hexagonal K<sub>2</sub>ZnSbCl in #194 by a calculation of effective masses (r²SCAN on HSE06's structure, without spin-orbit coupling) -> hole mass in the lightest direction 0.27 mₑ, holes' distance to the next band at their edge 0.00 eV, electrons' least distance to the next band, among the states near their edge 0.00 eV, holes' least distance to the next band, among the states near their edge 0.00 eV, distance from the electrons' edge to the other spin's 0.00 eV, distance from the holes' edge to the other spin's 0.00 eV